First-principles data

With Meep, on r2SCAN, we obtain for Sr₃Au₁₁ (Immm, #71) an ER of the wire-grid polarizer (WGP) at 193 nm of 10.5 dB and a WGP transmittance at 193 nm of 23 %. With an index that was given by hand, we obtain for AgInAl₄Te₈ (C2, #5) (gap: HSE06, wavelength: 193, period: 100, width: 30, height: 150) (remark: with an index that was given by hand) an ER of the wire-grid polarizer (WGP) at 193 nm of 19.1 dB, a WGP transmittance at 193 nm of 29 %, a film RI at 193 nm of 1.55 and an extinction coefficient κ of the film at a wavelength of 193 nm of 2.10. With Meep, on r2SCAN, we obtain for Tb₂MgGe₃ (Pnma, #62) an ER of the wire-grid polarizer (WGP) at 193 nm of 16.1 dB and a WGP transmittance at 193 nm of 30 %. Calculations on Sc₂Mg₂Zr (I4/mmm, #139) with Meep, on r2SCAN yield an ER of the wire-grid polarizer (WGP) at 193 nm of 5.8 dB and a WGP transmittance at 193 nm of 24 %. Calculations on Li4HgBi3 (P4/mmm) with Meep, on r2SCAN+rVV10 yield an ER of the wire-grid polarizer (WGP) at 193 nm of 12.5 dB and a WGP transmittance at 193 nm of 28 %. With Meep, on r2SCAN+U with the gap of HSE06, we obtain for V(PO₄)F (C2/c, #15) an ER of the wire-grid polarizer (WGP) at 193 nm of 12.7 dB and a WGP transmittance at 193 nm of 39 %. Calculations on Cu₃BSe₄ (I-42m, #121) with Meep, on r2SCAN yield an ER of the wire-grid polarizer (WGP) at 193 nm of 33.1 dB and a WGP transmittance at 193 nm of 27 %. Calculations on Nb2C (P-3m1) with Meep, on r2SCAN+D4 yield an ER of the wire-grid polarizer (WGP) at 193 nm of 20.5 dB and a WGP transmittance at 193 nm of 32 %.